| Formula | Space group | System | measured | Theory | Remark | Result |
|---|---|---|---|---|---|---|
| AuCuSn2 intermetallic | Pmma | +4.5% shear strain between [100] and [001] | - | DFT-PBEsol | - | average nearest-neighbor distance ⟨dNN⟩ 2.654 Å; shortest Au–neighbor distance in the first coordination shell 2.664 Å; longest Au–neighbour distance in the first coordination sphere 2.968 Å |
| yttrium orthoniobate | P21/c | -2.4% uniaxial strain along [001] | - | DFT-PBE | - | strain energy 3.608 meV atom⁻¹; longitudinal stress in uniaxial tension (+) or compression (−) -3.407 GPa |
| PtCoSi | F-43m | - | - | rSCAN | - | calculated band gap 0.0 eV |
| AlB2-type HfB2 | P6/mmm | at 16 GPa | - | PBE+SOC | - | density of states within about 0.2 eV of the Fermi energy 0.095 states/eV per atom |
| RhCuAl4 | P4/mmm | at 6 GPa | - | DFT-PBE | - | density of states within about 0.2 eV of the Fermi energy 0.445 states/eV per atom |
| La3Al3N2O6 | Cm | -3% uniaxial strain along [010] | - | DFT-PBEsol | - | longest La–neighbour distance in the first coordination sphere 2.687 Å; mean ε_trans 0.850 % |
| MgY2GeS6 | P-6m2 | at 2 GPa | - | DFT-PBE | - | lattice parameter a 4.203 Å; c 15.01 Å; theoretical density 3.377 g/cm³; average nearest-neighbor distance ⟨dNN⟩ 2.492 Å; shortest Ge–neighbor distance in the first coordination shell 2.373 Å; longest Ge–neighbour distance in the first coordination sphere 2.426 Å |
| NaAgCl2 (sodium silver chloride) | P4/mmm | - | - | BLYP | - | ΔHf -1.3 eV atom⁻¹ |
| ordered In0.5Ga0.25Al0.25N | Cm | +0.75% uniaxial strain along [100] | - | HSE06@PBE | - | calculated band gap 1.6 eV |
| bismuth trisulfide | - | freestanding sheet, -2% biaxial strain in its plane | - | WC | - | calculated minimum direct band gap 1.566 eV |
| Cd2ZnTe3 (cadmium zinc telluride) | Imm2 | +1.5% uniaxial strain along [001] | - | MACE-MPA-0 (machine-learned potential) | - | average volume per atom 34 Å^3/atom |
| Hf4O7Te | Pmm2 | - | - | DFT-PBEsol | doubtful | ΔHf -3.0 eV atom⁻¹ |
| cubic lanthanum oxide fluoride | F-43m | - | - | GW (G0W0@PBE) | - | calculated band gap 7.5 eV |
| rutile titania | - | +2% uniaxial strain along [100] | unstrained TiO2 (rutile, P42/mnm): a = 4.594, c = 2.958 Å (298 K), density 4.25 g/cm³ (from X-ray cell) | DFT-PBEsol | - | c 2.935 Å; theoretical density 4.252 g/cm³; average nearest-neighbor distance ⟨dNN⟩ 1.944 Å; shortest O–neighbor distance in the first coordination shell 1.944 Å; longest O–neighbour distance in the first coordination sphere 1.987 Å; mean ε_trans -0.773 % |
| Ga3TeSeS | - | freestanding sheet | - | DFT-PBE | - | E_vac − E_VBM 5.4 eV |
| LaCeB6C6 | R3m | - | - | rev-vdW-DF2 | - | calculated band gap 0.0 eV |